Simulation summary

compound & case & theory & remark & interfacial N–Ir contact density (N in the film, Ir in the electrode) [per nm²] & d$_{min}$(N_film–Ir_electrode) [Å] & average N–Ir contact length (N in the film, Ir in the electrode) [Å] & interfacial Ga–Ir contact density (Ga in the film, Ir in the electrode) [per nm²] & d$_{min}$(Ga_film–Ir_electrode) [Å] & average Ga–Ir contact length (Ga in the film, Ir in the electrode) [Å] \\
\hline
capacitor at V = 0 (film: wurtzite Ga$_{0.67}$Sc$_{0.33}$N (0001), both electrodes: IrAl (001) with Ir termination) & 8 cation planes thick, ordered alloy with zigzag chains of the rarer cation, CsCl-type IrAl strained to fit the film, abrupt single-domain model, at the interface that the polarization points away from & r²SCAN+rVV10 & not checked against measurements & 11.7 & 2.02 & 2.12 & 8.2 & 2.74 & 2.96 \\